DFT results

r2SCAN meta-GGA run on CaTm2S4 in Pnma finished: average net Bader charge per Ca atom = 1.55 e, average net Bader charge per Tm atom = 1.99 e, average net Bader charge per S atom = -1.38 e
r2SCAN meta-GGA run on Mg6HgCd2 in P-62m finished: average net Bader charge per Mg atom = 1.39 e, average net Bader charge per Hg atom = -3.10 e, average net Bader charge per Cd atom = -2.63 e
r2SCAN+U run on MgMn2F6 in P42/mnm finished: average net Bader charge per Mg atom = 1.80 e, average net Bader charge per Mn atom = 1.66 e, average net Bader charge per F atom = -0.85 e
r2SCAN+rVV10 run on gibbsite Al(OH)3 in P2_1/c finished: average net Bader charge per Al atom = 2.60 e, average net Bader charge per O atom = -1.48 e, average net Bader charge per H atom = 0.61 e
r2SCAN meta-GGA run on BiInAl2S6 in C2/c finished: average net Bader charge per Bi atom = 1.43 e, average net Bader charge per In atom = 1.49 e, average net Bader charge per Al atom = 2.35 e, average net Bader charge per S atom = -1.27 e
r2SCAN+U run on InNp2F8 in C2/m finished: average net Bader charge per In atom = 0.97 e, average net Bader charge per Np atom = 2.65 e, average net Bader charge per F atom = -0.78 e
r2SCAN meta-GGA run on YIr2Al9 in I41/amd finished: average net Bader charge per Y atom = 1.61 e, average net Bader charge per Ir atom = -5.59 e, average net Bader charge per Al atom = 1.06 e
r2SCAN+U run on Na3CoCl6 in P-1 finished: average net Bader charge per Na atom = 0.89 e, average net Bader charge per Co atom = 1.49 e, average net Bader charge per Cl atom = -0.69 e
r2SCAN meta-GGA run on LaRhPtGa2 in P4/nmm finished: average net Bader charge per La atom = 1.66 e, average net Bader charge per Rh atom = -0.85 e, average net Bader charge per Pt atom = -1.52 e, average net Bader charge per Ga atom = 0.36 e
r2SCAN meta-GGA run on CaNi4P2 in P4_2/mnm finished: average net Bader charge per Ca atom = 1.35 e, average net Bader charge per Ni atom = 0.02 e, average net Bader charge per P atom = -0.72 e
r2SCAN meta-GGA run on SrRuGa2 in R-3m finished: average net Bader charge per Sr atom = 1.39 e, average net Bader charge per Ru atom = -1.12 e, average net Bader charge per Ga atom = -0.13 e
r2SCAN meta-GGA run on La6Ag5Al in Cmmm finished: average net Bader charge per La atom = 1.28 e, average net Bader charge per Ag atom = -1.29 e, average net Bader charge per Al atom = -1.20 e
r2SCAN meta-GGA run on Pd8AgZn2 in C2/m finished: average net Bader charge per Pd atom = -0.16 e, average net Bader charge per Ag atom = 0.14 e, average net Bader charge per Zn atom = 0.55 e
r2SCAN+rVV10 run on Rb5PuO4 in P-1 finished: average net Bader charge per Rb atom = 0.69 e, average net Bader charge per Pu atom = 2.30 e, average net Bader charge per O atom = -1.36 e
r2SCAN+U run on Cd(VO)2(PO4)2 in P2_1/c finished: average net Bader charge per Cd atom = 1.45 e, average net Bader charge per V atom = 2.21 e, average net Bader charge per P atom = 3.89 e, average net Bader charge per O atom = -1.36 e
r2SCAN meta-GGA run on Sr2Pt4SnAs3 in P-4m2 finished: average net Bader charge per Sr atom = 1.44 e, average net Bader charge per Pt atom = -0.82 e, average net Bader charge per Sn atom = 0.62 e, average net Bader charge per As atom = -0.07 e
r2SCAN+rVV10 run on KAgSn2Br6 in P1 finished: average net Bader charge per K atom = 0.86 e, average net Bader charge per Ag atom = 0.53 e, average net Bader charge per Sn atom = 1.15 e, average net Bader charge per Br atom = -0.62 e
r2SCAN+rVV10 run on In3GaTe4 in I-42m finished: average net Bader charge per In atom = 0.63 e, average net Bader charge per Ga atom = 0.68 e, average net Bader charge per Te atom = -0.64 e
r2SCAN meta-GGA run on Sr2YAu2 in P4/mbm finished: average net Bader charge per Sr atom = 1.30 e, average net Bader charge per Y atom = 0.87 e, average net Bader charge per Au atom = -1.73 e
r2SCAN+rVV10 run on C14H24Cl12MnN8Nb6 in Fm-3m finished: average net Bader charge per Mn atom = 1.62 e, average net Bader charge per Nb atom = 1.39 e, average net Bader charge per C atom = 0.45 e, average net Bader charge per N atom = -1.35 e, average net Bader charge per H atom = 0.08 e, average net Bader charge per Cl atom = -0.62 e
r2SCAN meta-GGA run on Sc2Zn3Ga3 in Pmmm finished: average net Bader charge per Sc atom = 1.43 e, average net Bader charge per Zn atom = -0.35 e, average net Bader charge per Ga atom = -0.60 e
r2SCAN meta-GGA run on Sr2CuAu4Si3 in P-4m2 finished: average net Bader charge per Sr atom = 1.43 e, average net Bader charge per Cu atom = 0.13 e, average net Bader charge per Au atom = -1.03 e, average net Bader charge per Si atom = 0.37 e
r2SCAN meta-GGA run on PdV2S4 in P-1 finished: average net Bader charge per Pd atom = 0.41 e, average net Bader charge per V atom = 1.52 e, average net Bader charge per S atom = -0.86 e
r2SCAN meta-GGA run on YScRuIr in F-43m finished: average net Bader charge per Y atom = 1.58 e, average net Bader charge per Sc atom = 1.57 e, average net Bader charge per Ru atom = -1.22 e, average net Bader charge per Ir atom = -1.93 e
r2SCAN meta-GGA run on Sc2HfZn3 in P4/mmm finished: average net Bader charge per Sc atom = 1.44 e, average net Bader charge per Hf atom = 1.07 e, average net Bader charge per Zn atom = -1.32 e
r2SCAN meta-GGA run on La2Pt5Cu5 in Pmmm finished: average net Bader charge per La atom = 1.71 e, average net Bader charge per Pt atom = -0.77 e, average net Bader charge per Cu atom = 0.08 e
r2SCAN meta-GGA run on La2RhB10 in Pbam finished: average net Bader charge per La atom = 1.75 e, average net Bader charge per Rh atom = -0.35 e, average net Bader charge per B atom = -0.32 e
r2SCAN+rVV10 run on YSeI in Pmmn finished: average net Bader charge per Y atom = 1.97 e, average net Bader charge per Se atom = -1.31 e, average net Bader charge per I atom = -0.66 e
r2SCAN+rVV10 run on C3H6N14O2 in P-1 finished: average net Bader charge per C atom = 1.30 e, average net Bader charge per H atom = 0.53 e, average net Bader charge per O atom = -0.66 e, average net Bader charge per N atom = -0.41 e
r2SCAN meta-GGA run on Y3PdAl3Si2 in P-62m finished: average net Bader charge per Y atom = 1.56 e, average net Bader charge per Pd atom = -2.84 e, average net Bader charge per Al atom = 0.96 e, average net Bader charge per Si atom = -2.37 e
r2SCAN+rVV10 run on SrTeSe2 in P1 finished: average net Bader charge per Sr atom = 1.53 e, average net Bader charge per Te atom = 0.23 e, average net Bader charge per Se atom = -0.88 e
r2SCAN meta-GGA run on Sr2PtRhN2 in Pmmm finished: average net Bader charge per Sr atom = 1.46 e, average net Bader charge per Pt atom = -0.16 e, average net Bader charge per Rh atom = -0.19 e, average net Bader charge per N atom = -1.29 e